DFT results

formula  symmetry  case  method  remark  result  measured
Zn3Se2Te  P63mc, hexagonal  (10-10) surface, 3.5-Å-thick slab  DFT-HSE06  -  calculated band gap E_g 2.9 eV  -
Zr3N4  R-3m, rhombohedral  (11-20) surface, 3.4-Å-thick slab  DFT-HSE06  -  calculated band gap E_g 2.1 eV  bulk Zr3N4 (cubic (c-Zr3N4), I-43d): band gap = 1.6 eV
TiV2Mn  Immm  neutral Mn vacancy, 36-atom cell  DFT-PBEsol  -  DOS within ~0.4 eV of E_F 1.075 states/eV per atom  -
BaEuTi2O5  I4mm, tetragonal  -  DFT-PBEsol  -  net spin moment 0.8 μ_B/atom  -
Ca2Sb2O7  Fd-3m  neutral Ca vacancy, 44-atom cell, from the pure elements  DFT-r2SCAN  -  ΔE_f 9.2 eV  -
Hf3S3Se2Te  R3, rhombohedral  -  r²SCAN+D3(BJ)  -  formation energy per atom -1.6 eV/atom  -
CuAgIn2Sb2S8  Imm2, orthorhombic  -  DFT-r2SCAN  -  average distance from Cu to its 4 nearest neighbors 2.334 angstrom  -
Ga2NP  P-4m2  -  DFT-HSE06  -  calculated max. energy gap near E_F 1.476 eV; calculated electronic gap between occupied and empty levels 1.476 eV  -
BaMgZn2Ga2  P-3m1, trigonal  neutral missing Ba atom, 24-atom host supercell  DFT-PBEsol  -  DOS within ~0.4 eV of E_F 0.423 states/eV per atom  -
BeZn4S5  R3m, rhombohedral  (11-20) surface, 5.6-Å-thick slab  DFT-r2SCAN  -  E_surf 0.6 J/m^2  -
TiRhCu  I4mm, tetragonal  -  DFT-HSE06  -  calculated band gap E_g 0.0 eV  -
Pt2PdIn4  -  (10-11) film, about 7 Å thick (on the ordered crystal's own axes)  TM  -  WF 4.2 eV  -
AuAlClBr3  -  two-dimensional (2D) nanosheet  DFT (LDA)  doubtful  valence band maximum below the vacuum level 6.9 eV  -
B-Nb2O5  -  Y-for-Nb substitution, with 12.5% yttrium  mBEEF  -  net μ_spin per cell 2 μB; maximum local spin moment 0.623 μB  -
ordered Ga0.875Al0.125P0.25As0.75  R3m, rhombohedral  Ge-for-Ga substitution (site 6 of 7), site fraction 1/21  DFT-HSE06  doubtful: it includes the strain energy of another functional's geometry  substitutional energy 1.9 eV  -
Y4AuAsSe2  P2/m, monoclinic  neutral missing Au atom, 32-atom simulation cell, with respect to the elemental phases  DFT-HSE06  doubtful: it includes the strain energy of another functional's geometry  ΔE_f 1.6 eV  -
Cd4ZnS4Te  Imm2  (100) surface, 8.3 Å film  HSE03  -  calculated band gap E_g 1.6 eV  -
ordered Mg0.25Zn0.75WO4  P2, monoclinic  neutral Zn on the W site (site 1 of 3), 24-atom host supercell  DFT-PBEsol  -  net μ_spin per cell 4 μB; maximum local spin moment 0.751 μB  -
Pt7Zn2  P-31m, trigonal  -  DFT (LDA)  doubtful: it includes the strain energy of another functional's geometry  formation energy per atom -0.3 eV/atom  -
L12 FePd3  -  Zn-for-Pd substitution, site fraction 1/24  PBEsol+DMFT  -  largest lasting magnetic moment of any d shell in the paramagnetic regime 2.995 μB; largest unscreened (instantaneous) d-shell local moment 3.098 μB  -
W4MoS10  R3m  neutral S vacancy (site 6 of 10), 45-atom cell  r²SCAN0  doubtful  calculated max. energy gap near E_F 1.304 eV  -
SnW3Se8  P-3m1, trigonal  -  r²SCAN+rVV10  doubtful: the cell and its end members may not have kept one structure  formation energy referenced to the P-3m1 phases of SnSe2 and WSe2 123.1 meV atom⁻¹  -
Hf4MnFe3  P4/mmm, tetragonal  -  DFT-r2SCAN  -  C13 38.42 GPa; C33 324.3 GPa; C44 74.49 GPa; maximum local spin moment 0.809 μB; Poisson's ratio (Hill) 0.128; longitudinal acoustic velocity (polycrystalline average) 3.986 km s⁻¹  -
Ta2ZnBr5Cl  Cm, monoclinic  -  r²SCAN+D3(BJ)  -  average distance from Br to its 3 nearest neighbors 2.664 angstrom; average distance from Cl to its 3 nearest neighbors 2.652 angstrom  -